DFT results

According to r2SCAN meta-GGA, TiAgAl2 (space group P4/mmm) has an elastic constant C13 of 89.53 GPa, an elastic constant C33 of 167.6 GPa, an elastic constant C44 of 82.42 GPa, a Drude plasma energy (mean over directions) of 4.533 eV, a Drude plasma energy (in the basal plane) of 4.156 eV and a Drude plasma energy (along c) of 5.206 eV.
According to DFT (PBEsol), NbCu₂Ir (space group No. 123) has an elastic constant C13 of 182.5 GPa, an elastic constant C33 of 226.2 GPa, an elastic constant C44 of 81.06 GPa, a Drude plasma energy (mean over directions) of 5.497 eV, a Drude plasma energy (in the basal plane) of 6.172 eV and a Drude plasma energy (along c) of 3.803 eV.
At the r2SCAN meta-GGA level, TiHfCN (space group No. 156) shows an elastic constant C13 of 94.88 GPa, an elastic constant C33 of 588.1 GPa, an elastic constant C44 of 103.3 GPa, a Drude plasma energy (mean over directions) of 4.319 eV, a Drude plasma energy (in the basal plane) of 3.625 eV and a Drude plasma energy (along c) of 5.448 eV.
According to DFT (PBE), ordered AlP₀.₇₅As₀.₂₅ (space group No. 160) has an elastic constant C13 of 38.25 GPa, an elastic constant C33 of 157.9 GPa, an elastic constant C44 of 40.85 GPa, a Poisson's ratio (Hill average) of 0.253, a Vickers hardness (empirical estimate) of 6.982 GPa and a longitudinal speed of sound in a polycrystal of 7.253 km/s.
At the DFT (PBEsol) level, Mg2ZnTe3 (space group I-4m2) shows an elastic constant C13 of 34.18 GPa, an elastic constant C33 of 54.43 GPa, an elastic constant C44 of 18.57 GPa, a Poisson's ratio (Hill average) of 0.341, a longitudinal speed of sound in a polycrystal of 3.697 km/s and a transverse speed of sound in a polycrystal of 1.818 km/s.
According to r2SCAN meta-GGA, PtCu2Al (space group P-3m1) has an elastic constant C13 of 108.3 GPa, an elastic constant C33 of 304.2 GPa, an elastic constant C44 of 59.51 GPa, a Drude plasma energy (mean over directions) of 6.564 eV, a Drude plasma energy (in the basal plane) of 7.415 eV and a Drude plasma energy (along c) of 4.389 eV.
According to DFT (PBEsol), NbCo2Al (space group P4/mmm) has an elastic constant C13 of 159.7 GPa, an elastic constant C33 of 317.8 GPa, an elastic constant C44 of 120.5 GPa, a Poisson's ratio (Hill average) of 0.295, a longitudinal speed of sound in a polycrystal of 6.584 km/s and a transverse speed of sound in a polycrystal of 3.551 km/s.
According to DFT (PBEsol), HfWCN (space group No. 156) has an elastic constant C13 of 120.9 GPa, an elastic constant C33 of 789.8 GPa, an elastic constant C44 of 165.1 GPa, a Drude plasma energy (mean over directions) of 3.668 eV, a Drude plasma energy (in the basal plane) of 4.387 eV and a Drude plasma energy (along c) of 1.363 eV.
At the DFT (PBE) level, YGaN₂ (space group No. 115) shows an elastic constant C13 of 107.2 GPa, an elastic constant C33 of 161.5 GPa, an elastic constant C44 of 32.23 GPa, a Poisson's ratio (Hill average) of 0.372, a longitudinal speed of sound in a polycrystal of 5.770 km/s and a transverse speed of sound in a polycrystal of 2.607 km/s.
At the DFT (PBEsol) level, InAl3P4 (space group I-42m) shows an elastic constant C13 of 63.04 GPa, an elastic constant C33 of 118.4 GPa, an elastic constant C44 of 54.87 GPa, a Poisson's ratio (Hill average) of 0.281, a Vickers hardness (empirical estimate) of 6.339 GPa and a longitudinal speed of sound in a polycrystal of 6.687 km/s.
At the DFT (PBEsol) level, ordered In₀.₂₅Al₀.₇₅Sb (space group No. 160) shows an elastic constant C13 of 28.09 GPa, an elastic constant C33 of 96.66 GPa, an elastic constant C44 of 23.36 GPa, a Poisson's ratio (Hill average) of 0.278, a Vickers hardness (empirical estimate) of 3.996 GPa and a longitudinal speed of sound in a polycrystal of 4.309 km/s.
According to rev-vdW-DF2, alpha-molybdenum diboride (space group No. 191) (lattice fixed to that of NbB₂) has an elastic constant C13 of 181.5 GPa, an elastic constant C33 of 318.1 GPa, an elastic constant C44 of 112.7 GPa, a Poisson's ratio (Hill average) of 0.274, a longitudinal speed of sound in a polycrystal of 7.688 km/s and a transverse speed of sound in a polycrystal of 4.290 km/s.
According to DFT (PBEsol), HgZnS2 (space group P3m1) has an elastic constant C13 of 47.85 GPa, an elastic constant C33 of 127.9 GPa, an elastic constant C44 of 19.84 GPa, a Poisson's ratio (Hill average) of 0.349, a longitudinal speed of sound in a polycrystal of 3.947 km/s and a transverse speed of sound in a polycrystal of 1.902 km/s.
At the DFT (PBEsol) level, Al2AsSb (space group P-4m2) shows an elastic constant C13 of 46.24 GPa, an elastic constant C33 of 92.39 GPa, an elastic constant C44 of 42.67 GPa, a Poisson's ratio (Hill average) of 0.270, a Vickers hardness (empirical estimate) of 5.072 GPa and a longitudinal speed of sound in a polycrystal of 5.149 km/s.
At the DFT (PBEsol) level, Mo₂CSi (space group No. 187) shows an elastic constant C13 of 188.5 GPa, an elastic constant C33 of 537.5 GPa, an elastic constant C44 of 211.6 GPa, a Drude plasma energy (mean over directions) of 3.995 eV, a Drude plasma energy (in the basal plane) of 3.624 eV and a Drude plasma energy (along c) of 4.649 eV.
In the lab, Ga0.5Al0.5Sb (alloy, F-43m) shows a Knoop hardness of 335 kgf/mm² (polycrystal). At the DFT (PBEsol) level, ordered Ga₀.₅Al₀.₅Sb (space group No. 115) shows an elastic constant C13 of 38.95 GPa, an elastic constant C33 of 80.76 GPa, an elastic constant C44 of 37.92 GPa, a Poisson's ratio (Hill average) of 0.261, a Vickers hardness (empirical estimate) of 4.548 GPa and a longitudinal speed of sound in a polycrystal of 4.371 km/s.